DFT results

| formula | symmetry | functional | electron effective mass m* [mₑ] |
|---|---|---|---|
| tetragonal CoYSr2O6 | I4/mmm, tetragonal | r²SCAN+U | 23.00 |
| rhombohedral barium selenide | R3m, rhombohedral | r²SCAN+rVV10 | 0.55 |
| Tl2SrPbO6 | R3 | r2SCAN | 0.20 |
| monoclinic VAuO4 | Cc, monoclinic | r²SCAN+rVV10 | 2.10 |
| orthorhombic NbTl3O4 | Imm2, orthorhombic | r2SCAN | 0.76 |
| triclinic C39H31NO4S | P1, triclinic | r²SCAN+rVV10 | 8.70 |
| orthorhombic BaGeSe3 | Cmce, orthorhombic | r²SCAN+rVV10 | 0.17 |
| monoclinic ZrCu3Cs2F12 | P21/m, monoclinic | r2SCAN | 8.00 |
| La(SO4)Br | C2/m | r2SCAN | 25.00 |
| FrPuSbO6 | C2/m | r2SCAN | 1.50 |
| monoclinic BaFe2Se4O12 | P2/c, monoclinic | r²SCAN+U | 35.00 |
| Na4Zr2Ge3O12 | R-3c | r2SCAN | 0.50 |
| monoclinic C5H8CuO5 | P21/c, monoclinic | r²SCAN+rVV10 | 19.00 |
| orthorhombic Mn2Mg11O13 | Immm, orthorhombic | r²SCAN+U | 0.39 |
| trigonal Mo3Ba6O14 | P3, trigonal | r²SCAN+U | 7.10 |
| orthorhombic ReLa3O8 | Cmcm, orthorhombic | r2SCAN | 2.90 |
| cubic Cu3Sm3Sb4 | I-43d, cubic | r2SCAN | 0.26 |
| orthorhombic Pb2Cs2BrCl5 | Amm2, orthorhombic | r²SCAN+rVV10 | 0.32 |
| monoclinic C9H8MgN2O6 | Cc, monoclinic | r²SCAN+rVV10 | 20.00 |
| CaIn2O4 | Cmcm | r2SCAN | 0.27 |
| cubic AgLiTe | F-43m, cubic | r2SCAN | 0.10 |
| monoclinic C14H4Cl2N2O6 | P21/c, monoclinic | r²SCAN+rVV10 | 11.00 |
| half-Heusler HfCoBi | F-43m | r2SCAN | 1.20 |
| Ni3(AsO4)2 | Cmce | r²SCAN+U | 0.39 |
| AgCo(SeO3)2 | Pna21 | r²SCAN+U | 1.00 |
| monoclinic cesium magnesium phosphate | P21/c, monoclinic | r2SCAN | 0.47 |
| monoclinic C10H12CuN6S2 | P21/c, monoclinic | r²SCAN+rVV10 | 23.00 |
| Bi4As2S3 | P-3m1 | HSE06 + spin-orbit coupling | 0.22 |
| orthorhombic CuCa2Li7N4 | Imm2, orthorhombic | r2SCAN | 0.35 |
| tetragonal CaSr3H4Br4 | P4mm, tetragonal | r²SCAN+rVV10 | 0.54 |
| monoclinic Ca2SrBaSe4 | P2/m, monoclinic | r²SCAN+rVV10 | 0.44 |
| triclinic SrGa2P4O14 | P-1, triclinic | r2SCAN | 0.51 |